Q: What does r2SCAN give for the (11-1) surface plane of Zr(C2O4)(OH)2 (C2/c, #15) (H termination above O)?
A: The E_surf is 0.4 J/m^2.

Task: estimate the r²SCAN+rVV10 with HSE06 band edges result for Si incorporated on the Al sublattice (Si(Al)) in Al1 Au1 Te2 (Ibam, #72).
Answer: number of unpaired electrons in the +1 charge state 0.00 and number of unpaired electrons in the 0 charge state 1

Task: estimate the r²SCAN+rVV10 with HSE06 band edges result for P incorporated on the Sb sublattice (P(Sb)) in antimonselite (Sb2Se3) (site 4c at 0.03 0.25 0.17) (remark: further charges may be stable).
Answer: trap level Et − Ev (2+/0) 0.14 eV, trap depth Ec − Et (2+/0) 1.26 eV, trap level Et − Ev (0/2−) 1.26 eV and trap depth Ec − Et (0/2−) 0.15 eV

Task: estimate the r²SCAN with HSE06 band edges result for Mg incorporated on the Y sublattice (Mg(Y)) in F1 O1 Y1 (Pnma, #62) (in the growth that favours it most) (remark: further charges may be stable).
Answer: defect formation energy at the valence band maximum (q = 0) 2.30 eV and defect formation energy at the valence band maximum (q = -1) 3.73 eV

Q: What does r²SCAN with HSE06 band edges give for Li incorporated on the Ca sublattice (Li(Ca)) in ordered Sr0.75Ca0.25HfO3 (Pm, #6) (in the growth that favours it most)?
A: The defect formation energy at the valence band maximum (q = +1) is 1.57 eV, the defect formation energy at the valence band maximum (q = 0) is 2.13 eV and the defect formation energy at the valence band maximum (q = -1) is 3.08 eV.

Q: What does HSE06 give for the (100) surface plane of B4 Mo1 Y1 (Pbam, #55) (B (out of YMoB) termination above B, YMo (out of YMoB), B, B, B, B, YMoB, B, B, YMoB and B, from the bulk band edges)?
A: The ionization energy is 4.6 eV.

Task: estimate the r²SCAN with HSE06 band edges result for Mg incorporated on the Cu sublattice (Mg(Cu)) in Ag1 Cu1 Ga2 Se4 (I-4, #82) (in the growth that favours it most).
Answer: defect formation energy at the valence band maximum (q = +1) -0.52 eV and defect formation energy at the valence band maximum (q = 0) 0.78 eV

Q: What does r²SCAN with HSE06 band edges give for a missing Si atom (v(Si)) in ordered Mg0.5Hg0.5SiP2 (I-4, #82) (site 2d at 0 0.5 0.75) (remark: further charges may be stable)?
A: The trap level Et − Ev (2+/0) is 0.79 eV, the trap depth Ec − Et (2+/0) is 1.41 eV, the trap level Et − Ev (0/−) is 1.64 eV, the trap depth Ec − Et (0/−) is 0.56 eV, the trap level Et − Ev (−/2−) is 1.93 eV and the trap depth Ec − Et (−/2−) is 0.27 eV.

Task: estimate the r²SCAN+rVV10 with HSE06 band edges result for Ni incorporated on the Mo sublattice (Ni(Mo)) in 2H-MoS2.
Answer: ZPL of the conduction-band-to-defect transition (initial charge state 0) 0.88 eV, relaxation energy for electron capture in charge state 0 0.06 eV, emission peak energy for radiative electron capture in charge state 0 0.82 eV and PL FWHM (300 K, electron capture, initial charge 0) 0.13 eV

Q: What does r²SCAN with HSE06 band edges give for N on the Al site (N(Al)) in ordered In0.5Al0.5N (Pna2_1, #33)?
A: The trap level Et − Ev (2+/+) is 0.95 eV, the trap depth Ec − Et (2+/+) is 1.83 eV, the trap level Et − Ev (+/0) is 2.57 eV and the trap depth Ec − Et (+/0) is 0.21 eV.

Q: What does HSE06 give for the (100) surface plane of Cu1 Mn1 O2 (C2/m, #12) (O termination above CuMn, from the bulk band edges)?
A: The ionization energy is 5.7 eV.

Task: estimate the DD-RSH-CAM result for N incorporated on the Sn sublattice (N(Sn)) in Ba2 Sn1 (Pnma, #62).
Answer: trap level Et − Ev (+/0) 0.16 eV and trap depth Ec − Et (+/0) 0.08 eV

Task: estimate the HSE06 result for the (110) surface plane of Co1 Cu1 F4 (Cmmm, #65) (F termination above Co, from the bulk band edges).
Answer: CBM depth below vacuum 5.2 eV

Q: What does r2SCAN give for the (100) surface of PrGaO3 (Pnma) (ending in 2 O over Pr, from the bulk band edges) (remark: 4f levels left out)?
A: The ionization energy is 6.9 eV.

Q: What does r²SCAN+rVV10 with HSE06 band edges give for Se incorporated on the Cl sublattice (Se(Cl)) in Cl2 I2 Ta1 (Immm, #71)?
A: The zero-phonon line for hole capture in charge state -1 is 1.15 eV, the E_rel (h⁺ capture at q = -1) is 0.37 eV, the mean phonon energy ħω for hole capture at q = -1 is 16 meV, the Huang–Rhys factor (lower bound) for hole capture in the -1 charge state is 23.6, the classical NMP hole-capture barrier (initial charge state -1) is 0.40 eV and the emission peak energy for radiative hole capture in charge state -1 is 0.77 eV.

Q: What does r²SCAN+rVV10 with HSE06 band edges give for H in an interstitial position (H(i)) in Ag1 Cu1 Si1 Te4 Zn1 (I-4, #82)?
A: The trap level Et − Ev (+/−) is 0.26 eV and the trap depth Ec − Et (+/−) is 0.73 eV.

Task: estimate the r²SCAN+rVV10 with HSE06 band edges result for Cr on Al's site in Cs3Al2Sb3 (P21/m) (remark: further charges may be stable).
Answer: trap level Et − Ev (+/0) 0.43 eV, trap depth Ec − Et (+/0) 0.83 eV, trap level Et − Ev (0/−) 0.73 eV and trap depth Ec − Et (0/−) 0.53 eV

Task: estimate the r²SCAN with HSE06 band edges result for Na on the Ga site (Na(Ga)) in Ga2 Na8 O7 (P2_1/c, #14) (site 4e at 0.19 0.72 0.15, in the growth that favours it most) (remark: further charges may be stable).
Answer: defect formation energy with EF halfway between the VBM and CBM 1.42 eV

Task: estimate the r2SCAN result for a vacancy–Si defect pair (v(Y)–Si(Y)) in cubic Y2O3 (Ia-3, #206) (remark: the host may rearrange around Si_Y–v_Y(+1)).
Answer: trap level Et − Ev (+/2−) 0.97 eV

Task: estimate the r2SCAN result for the (110) surface plane of B4 Co4 La1 (P4_2/n, #86) (half a plane of La termination above B).
Answer: E_surf 1.9 J/m^2

Q: What does r2SCAN give for the (001) surface plane of P2 Pr1 Rh2 (P4/nmm, #129) (half a plane of P termination above Pr)?
A: The electron work function is 4.1 eV.

Q: What does r2SCAN give for the (110) surface plane of B2 LaAg (LaAg termination above LaAg)?
A: The electron work function is 2.8 eV.

Q: What does HSE06 give for the (010) surface plane of Ca2 O4 Ru1 (Pbca, #61) (O termination above Ca, from the bulk band edges)?
A: The CBM depth below vacuum is 3.1 eV.

Q: What does DD-RSH-CAM give for F incorporated on the S sublattice (F(S)) in herzenbergite (SnS) (remark: further charges may be stable)?
A: The trap level Et − Ev (+/0) is 1.08 eV and the trap depth Ec − Et (+/0) is 0.00 eV.